hydroxylated monoclinic HfO2(001), with 7.6 bridging OH per nm², then modified (OH replaced by F: 0.9 per nm²), recoil ejection of Hf from the surface, kick along the outward normal to the Hf atom, which has 5 Hf-O and 1 Hf-F bonds to the surface and lies 1.75 Å below the highest atom, 1.06 nm² cell at 0 K | HSE06 on r²SCAN geometries (remark: not checked against measurements) | energy to remove a neutral Hf atom to infinity without relaxation 25.16 eV
H-saturated Si(110) (one H per surface Si) after addition of 3.2 H/nm², recoil ejection of SiH3 from the surface, kick along the outward normal to the group SiH3 as a whole, which has 1 Si-Si bond to the surface and whose Si lies 0.91 Å below the highest atom, 1.25 nm² cell at 0 K | HSE06 on r²SCAN geometries (remark: the same calculation in r2SCAN missed its lab check on differences between elements' cohesive energies) | neutral SiH3 removal energy at frozen geometry 2.90 eV